Calculated properties

compound, symmetry, system, functional, remark, result, experimental value
potassium sodium scandium iodide (KNa₂ScI₆), "R3, #146", "neutral iodine vacancy (V_{I}) (site 2 of 2), 30-atom cell, from the pure elements", PBEsol, -, ΔEf 2.84 eV, -
Ru-Co-Cu-Al compound RuCo₂CuAl₄, "I4/mmm, #139", -, PBEsol, -, single-crystal elastic constant C33 234.6 GPa; single-crystal elastic constant C44 131.2 GPa; νH 0.265; aggregate compressional wave velocity VP 6.928 km/s; S-wave velocity of the polycrystalline material 3.917 km/s; Debye temperature from elastic wave velocities 564.3 K, -
Ti-Mo-Ni compound Ti₂MoNi₉, "P4/mmm, #123", "neutral nickel-on-titanium antisite defect (Ni_{Ti}), 48-atom cell, from the pure elements", PET-OMat-S (machine-learned potential), -, ΔEf 1.16 eV, -
Ba₂Se₄Si, "P2₁/m, #11", "silicon-site tin (Sn_{Si}), 1 in 4", r²SCAN+rVV10, -, energy of substitution 0.85 eV, -
Sr-Ca-Zn compound Sr₂CaZn₉, "C2/m, #12", -, r²SCAN, -, ΔHf -0.20 eV per atom, -
AgCdLiS₃SeSi, "P1, #1", -, r²SCAN, -, optical absorption threshold at 10 per micron 3.340 eV; spectral reflectance at 589 nm 19.16 %; refractive index at 589 nm 2.557; extinction coefficient κ (λ = 589 nm) 0.005; refractive index at 193 nm 2.203; extinction coefficient κ (λ = 193 nm) 1.387, -
Ag₂AsS₃, "Cm, #8", "sulfur-site selenium (Se_{S}) (next to 2 Ag and 2 As), 1 in 15", r²SCAN+SOC, -, density of states within about 0.4 eV of the Fermi energy 0.335 states/eV per atom, -
chalcopyrite CuGaTe2, I-42d, "As substituting for Ga, 1 in 8", PBEsol, -, energy of substitution 1.66 eV, -
barium titanium selenide (Ba₂TiSe₄), "I4/mmm, #139", "(100) surface plane, 12.3 Å film", r²SCAN+SOC, doubtful: it includes the strain energy of another functional's geometry, surface energy σ 0.45 J/m^2, -
Sn2Ge2Si3, Cm, "neutral Sn vacancy (next to 3 Si and 1 Sn), 42-atom cell", HSE06, -, calculated energy gap between occupied and unoccupied states 0.000 eV, -
(101)-oriented alpha-cristobalite silicon(IV) oxide surface, "P4₁2₁2, #92", 4.1 Å film, non-SCC DFTB (tight binding), -, surface energy σ 0.67 J/m^2, SiO2 (phase not stated): mean surface energy = 0.287 J/m² (surface free energy in vacuo)
MoS₂Se₂Ti, "P3m1, #156", "sulfur-site phosphorus (P_{S}) (next to 3 Ti), 1 in 8", HSE06+D3(BJ), -, density of states within about 0.4 eV of the Fermi energy 0.134 states/eV per atom, -
U-Ru-Ga compound URuGa, "P6̄2m, #189", "(101̄0) surface plane, 5.8 Å film", r²SCAN, -, surface energy σ 1.60 J/m^2, -
La-Ag-Cu compound La₈AgCu₂, "C2/m, #12", -, PET-MAD-S 1.6 (machine-learned potential), -, mean atomic volume 29.9 Å^3/atom, -
Ru3Ir, Imm2, "(100) surface, 8.1 Å film", PBEsol, -, workfunction 4.67 eV, -
Fr2PtH2, I4/mmm, "(100) surface, 4.4 Å film", PBEsol, -, EA 1.28 eV, -
calcium tin selenide (CaSn₄Se₆), -, "(100)-oriented film, about 9 Å thick (on the ordered crystal's own axes), with Te for the outermost Se", rev-vdW-DF2, -, workfunction 4.97 eV, -
zirconium titanium silicide (Zr₂Ti₃Si₄), "P2₁/c, #14", "(010) surface plane, 13.5 Å film", HSE06, doubtful: it includes the strain energy of another functional's geometry, surface energy σ 2.55 J/m^2, -
barium copper arsenide (BaCuAs), "P2₁3, #198", "(001) surface plane, 6.6 Å film", AM05, -, EA 1.57 eV, -
yttrium zirconium nitride (YZr₃N₄), "Pm3̄m, #221", "zirconium-site hafnium (Hf_{Zr}), 1 in 12", PBEsol, -, density of states within about 0.4 eV of the Fermi energy 0.289 states/eV per atom, -
La-Cu-Ga compound LaCuGa, "P31m, #157", -, r²SCAN, -, cell parameter a 7.186 Å; cell parameter along the c axis 4.188 Å, -
Ca-Ir-Zn-Ga compound Ca₂Ir₃ZnGa₄, "P4̄m2, #115", "neutral interstitial carbon atom (Cᵢ), 30-atom cell, from the pure elements", LDA, doubtful: it includes the strain energy of another functional's geometry, ΔEf 1.46 eV, -
zirconium oxide (Zr₃O₂), "R3̄c, #167", "(101̄1) surface plane, 11.5 Å film", HSE06, -, calculated electronic band gap 0.00 eV, -
molybdenum zinc indium fluoride (MoZnInF₆), "P312, #149", -, LDA, -, magnetic moment per atom 0.33 μB/atom, -